Calculated properties

Task: estimate the r2SCAN+rVV10 result for C16H20FeLiN (P-1).
Answer: energy above hull 172 meV/atom, cohesive energy 4.69 eV/atom and density 1.51 g/cm³